Calculated properties

Compound, Symmetry, System, Method, Remark, Result
orthorhombic AlCdF5, "Immm, orthorhombic", -, GGA-PBEsol, doubtful, hole effective mass (harmonic mean over directions) 4.039 m₀
triclinic C20H17N3O3, "P1, triclinic", at 1 GPa, mTASK, doubtful, hole effective mass (harmonic mean over directions) 5.633 m₀
orthorhombic AlIn4P4Sb, "Imm2, orthorhombic", -, GAM, doubtful: the gap is so narrow that the bands may be inverted, hole effective mass (harmonic mean over directions) 0.353 m₀
Bi2S3, Pccn, +2.4% biaxial strain in the (001) plane, revTPSS, doubtful, hole effective mass (harmonic mean over directions) 1.093 m₀
cubic AgCl6FrKLu, "F-43m, cubic", -, SCAN, -, hole effective mass (harmonic mean over directions) 0.872 m₀
BeZn2Se2Te, P3m1, -, DFT-LDA, -, hole effective mass (harmonic mean over directions) 0.264 m₀
triclinic scandium thiophosphate (ScPS4), "P-1, triclinic", -1.5% biaxial strain in the (001) plane, rev-vdW-DF2, -, hole effective mass (harmonic mean over directions) 1.218 m₀; energy relative to the unstrained structure 2.729 meV/atom; ⟨σ∥⟩ (tension positive) -1.275 GPa
orthorhombic F6GeZr, "Cmme, orthorhombic", -, HLE16, doubtful, hole effective mass (harmonic mean over directions) 2.164 m₀
triclinic C40H24S2, "P-1, triclinic", at 3 GPa, r²SCAN+D3(BJ), doubtful: the cell isn't fully relaxed, hole effective mass (harmonic mean over directions) 0.596 m₀
Cd3Mg5Se4Te4, R3m, -, r2SCAN meta-GGA, -, hole effective mass (harmonic mean over directions) 0.394 m₀
monoclinic C6H8P2O4S, "P2_1/m, monoclinic", -, rVV10, -, hole effective mass (harmonic mean over directions) 0.833 m₀
rhombohedral CuInO6Si2, "R3, rhombohedral", +1% biaxial strain in the (0001) plane, r2SCAN meta-GGA, doubtful, hole effective mass (harmonic mean over directions) 4.261 m₀
trigonal Hf2Se6Te, "P-31m, trigonal", -, BEEF-vdW, -, hole effective mass (harmonic mean over directions) 0.756 m₀
rhombohedral Cr2KO8RbSr, "R3m, rhombohedral", -, GGA-PBEsol, doubtful, hole effective mass (harmonic mean over directions) 2.651 m₀
trigonal Ga2GeO6Si, "P31m, trigonal", at 12 GPa, mBEEF, -, hole effective mass (harmonic mean over directions) 0.956 m₀
C7H4NiO2S7, C2/c, -, vdW-DF-cx, doubtful, hole effective mass (harmonic mean over directions) 4.175 m₀
ScHI2, R3m, +3% shear strain between [1-100] and [0001], mBJ, -, hole effective mass (harmonic mean over directions) 0.911 m₀
hexagonal strontium nickelate, -, +2.4% biaxial strain in the (11-20) plane, HSE06 hybrid DFT, doubtful, hole effective mass (harmonic mean over directions) 1.890 m₀
orthorhombic Cl4Cu2Mg, "Aem2, orthorhombic", at 0.5 GPa, GGA-PBEsol, doubtful, hole effective mass (harmonic mean over directions) 1.575 m₀
triclinic C5H6N2O5, "P-1, triclinic", "+2.4% biaxial strain in the (001) plane, other dimensions held", rVV10, -, hole effective mass (harmonic mean over directions) 2.293 m₀; energy relative to the unstrained structure 1.614 meV/atom; ⟨σ∥⟩ (tension positive) 1.106 GPa
trigonal Ba2BrCl3, "P-3m1, trigonal", -, GLLB-SC, -, hole effective mass (harmonic mean over directions) 1.244 m₀
monoclinic BaO8P2Si, "C2/m, monoclinic", -, mBJ, doubtful, hole effective mass (harmonic mean over directions) 2.485 m₀
C14H18Br2N2Pd, P-1, at 6 GPa, r²SCAN+D3(BJ), doubtful, hole effective mass (harmonic mean over directions) 3.794 m₀
β-Li3N, P63/mmc, +1.5% shear strain between [11-20] and [1-100], r2SCAN meta-GGA, -, hole effective mass (harmonic mean over directions) 1.225 m₀; energy relative to the unstrained structure -0.039 meV/atom; τ_shear 0.566 GPa